DFT results

crystal	symmetry	system	functional	remark	total spin magnetic moment of the cell [μB]	largest local magnetic moment (spin contribution) [μB]
Li3SrGaTe4	P-43m	Ti substituting for Ga, 1 in 4	PBEsol	doubtful: the moment doesn't fit the electron count, so bands are partly filled on this k-mesh	0.750	0.594
ordered Al1.5Ga0.5O3	#8	nitrogen atom occupying an oxygen lattice site (site 3 of 6), on 1 of 24 sublattice sites	WC	-	1	0.567
ordered Ga0.25Al0.75N	#26	neutral hydrogen at an interstitial site, calculated in a cell of 32 atoms	r²SCAN+rVV10	-	1	0.292
LiAgCl2	#160	selenium atom occupying a chlorine lattice site (next to 1 Ag and 3 Li), on 1 of 14 sublattice sites	PBEsol	-	0.999	0.318
AgBiMo2O8	#82	vanadium atom occupying a molybdenum lattice site (site 1 of 2), on 1 of 4 sublattice sites	PW91	-	1	0.221
MgZnO2	Cm	Cu substituting for Mg (site 4 of 4), 1 in 8	PBEsol	-	1	0.563
BP	#119	neutral vacancy on the boron sublattice, biaxial ε∥ = +1.5% on (001), 32 atoms/cell	PBE	doubtful: the moment doesn't fit the electron count, so bands are partly filled on this k-mesh	1.667	0.103
ZrS2	-	neutral vacancy on the sulfur sublattice in a sheet, calculated in a cell of 36 atoms	PBEsol	doubtful	0.472	0.030